Calculated properties

| crystal | case | functional | remark | log10 of the uptake rate on Ir(111) over that on HfO2 (150 °C) | log10 of the uptake rate on Ir(111) over that on HfO2 (250 °C) | log10 of the uptake rate on Ir(111) over that on HfO2 (350 °C) |
|---|---|---|---|---|---|---|
| bare iridium(111) versus amorphous HfO2, OH coverage 6.7 nm⁻² | initial uptake of tetrakis(dimethylamido)hafnium with no inhibitor, precursor at 10 Pa | transition-state theory on r2SCAN+rVV10 (no better than guessing on published processes) | this method missed its lab check on sticking probabilities; first steps on ideal surfaces, not a film's selectivity; one patch of a glass that a learned potential made; this approach missed its lab check on selectivity; uptake on Ir(111) may be too high | 0.0 | 0.0 | 0.0 |